Simulation summary

1. SiGeO$_{4}$ with the STF topology at 320 K and 4 bar, pure Cl$_{2}$: VASP (rev-vdW-DF2) isosteric heat q$_{st}$ 32.6 kJ/mol, barrier to diffusion through the crystal 1.96 RT